First-principles data

r2SCAN gives ZrRuTe (#216) a mean atomic volume of 21 Å³/atom.
MACE-MPA-0 (machine-learned potential) gives Ca₂GdO₃ (#164) (remark: not the ground state) a mean atomic volume of 15 Å³/atom.